Computed values

According to r²SCAN+rVV10, a Hf atom (bonded to 3 N, H and C, and to Ta of the surface) of intact adsorbed HfCp(NMe2)3 on bare Ta(110) (coverage 0.81 per nm²) (remark: partly dissociated, with a bond stretched by over 18%) has a minimum Hf–N bond length of 2.09 Å, a d_max(Hf–N) of 2.19 Å, a Hf-H bond distance of 2.11 Å, a Hf-C bond distance of 2.50 Å, a Hf(adsorbate)-Ta(surface) bond distance of 3.01 Å and a z − z(top heavy atom of the adsorbate-free surface) of 2.6 Å.